Computed values

Task: estimate the DFT (r2SCAN) result for BaO6TeZr (P-31c) (at a temperature of 600 K).
Answer: 50% quantile of the κL-weighted phonon frequency distribution for a 100 nm grain size 62 cm-1 and 90% quantile of the κL-weighted phonon frequency distribution for a 100 nm grain size 262 cm-1

Task: estimate the HSE06 + SOC result for AgIn2SbTe2 (I-4m2).
Answer: thermoelectric power of the undoped crystal at 300 K with density-of-states scattering -468 μV/K, thermoelectric power of the undoped crystal at 600 K with density-of-states scattering -228 μV/K and thermoelectric power of the undoped crystal at 900 K with density-of-states scattering -154 μV/K